Calculated properties

* FeAl2 intermetallic (Fmmm, No. 69): HSE06 hybrid DFT ΔH_f -0.13 eV/atom; vs measured: FeAl2 (P-1): formation enthalpy -18.9 kcal/mol (298 K)